{"compound": "Mo3SSe5", "space_group": "Cm, monoclinic", "method": "LDA", "average volume per atom [Å^3/atom]": 19.2}
{"compound": "Ni", "space_group": "Fm-3m", "system": "(001) surface, 10.4 Å film", "method": "PET-OMat-S (machine-learned potential)", "surface energy σ [J m-2]": 2.44, "experimental value": "Ni (Fm-3m): mean surface energy 1.94 J/m² (at melting point, in vacuum, zero creep)"}
{"compound": "2H β-gallium selenide", "system": "sheet, 2 layers", "method": "PET-OMAD-S+D3(BJ) (machine-learned potential)", "cleaving energy [J m-2]": 0.49}
{"compound": "NaLaS2", "space_group": "I41/amd", "system": "(110) surface, 6.1 Å film", "method": "PBE", "IP [eV]": 4.06}
{"compound": "Cd2HgSSe2", "space_group": "Imm2, orthorhombic", "method": "HSE06@PBE", "calculated bandgap energy [eV]": 1.00}
{"compound": "HgTe", "space_group": "F-43m", "method": "r2SCAN", "formation enthalpy [eV/atom]": -0.19, "experimental value": "formation enthalpy -33.9 kJ/mol (298 K)"}
{"compound": "S2SeZn3", "space_group": "R3, rhombohedral", "system": "indium incorporated on the zinc sublattice (site 4 of 4), 1 in 12", "method": "LDA", "remark": "doubtful: it includes the strain energy of another functional's geometry", "substitution energy E_sub [eV]": 1.62}
{"compound": "Al2NiRu", "space_group": "P4/mmm, tetragonal", "system": "palladium incorporated on the ruthenium sublattice, 25% Pd", "method": "optB88-vdW", "electronic DOS in a window of about ±0.4 eV centered on the Fermi energy [states/eV per atom]": 0.329}
{"compound": "IrPtO4", "space_group": "Cmmm", "system": "(010) surface, 9.7 Å film", "method": "PBE", "surface energy σ [J m-2]": 1.18}
{"compound": "ordered PbSe0.5Te0.5(11-20) surface", "space_group": "R-3m, rhombohedral", "system": "6.6 Å film", "method": "LDA", "work function Φ [eV]": 4.67}
{"compound": "C2SiZr(10-10) surface", "space_group": "P63mc, hexagonal", "system": "14.3 Å film", "method": "PBEsol", "surface energy σ [J m-2]": 1.03}
{"compound": "GaHgInTe4", "space_group": "I-4, tetragonal", "system": "cadmium incorporated on the indium sublattice, 1 in 5", "method": "SevenNet-0 (machine-learned potential)", "substitution energy E_sub [eV]": 0.10}
{"compound": "calcium fluoride", "system": "(111) film, about 9 Å thick", "method": "MS2", "calculated minimum vertical band gap [eV]": 7.315}
{"compound": "aluminum monoxycarbide(11-20) surface", "space_group": "P-6m2, hexagonal", "system": "3.5 Å film", "method": "r2SCAN+rVV10", "IP [eV]": 5.69}
{"compound": "SnO2", "space_group": "Cmmm", "system": "Bi substituting for Sn (site 2 of 2), under +1% of biaxial strain in the (110) plane, 1 in 8", "method": "PBEsol", "lattice parameter along the a axis [Å]": 6.826, "b-axis lattice constant [Å]": 6.801, "unit-cell parameter c [Å]": 3.238, "⟨d_NN⟩ (dopant site, 6-fold coordination) [Å]": 2.179, "per-atom volume change ΔV/V_0 [%]": 1.527}
{"compound": "hcp iron", "method": "PBE", "remark": "doubtful", "electronic DOS in a window of about ±0.4 eV centered on the Fermi energy [states/eV per atom]": 1.367}